DFT results

According to r2SCAN+rVV10, orthorhombic CrSBr(001)/cubic InAs(110) has a work of separation W_sep of 0.18 J/m², a minimum interfacial distance of 3.61 Å and an interface dipole Δ of 0.63 eV.
According to r2SCAN+rVV10 with HSE06 band edges, a hexagonal WN(0001) contact on orthorhombic Ag2SO4(001) (remark: this method failed a lab check: a barrier's change between two metals on one substrate) has an n-SBH of 1.29 eV and a p-SBH of 1.88 eV.